Computed values

LiSrCrF$_{6}$ (space group #149), neutral vacant fluorine site (Va$_{F}$), 27-atom supercell | r2SCAN (remark: doubtful: two programs disagree under PBEsol) | maximum spin magnetic moment on a single atom 3.581 μ_B
MnAu2Ga (space group Fm-3m), (110) surface, 4.5 Å film | r2SCAN (remark: doubtful) | spin polarisation near the Fermi level -4.16 %
C1b MnRhSb (110), 4.2 Å thick film | WC | vacuum work function 4.3 eV
Mn3Ir (space group Pm-3m), neutral Mn vacancy, 32-atom cell, Mn-rich | r2SCAN (remark: doubtful: the cells may differ in a second way, such as a distortion that only some of them made, so their differences needn't come from the stated change) | defect formation enthalpy ΔH$_{f}$ 1.0 eV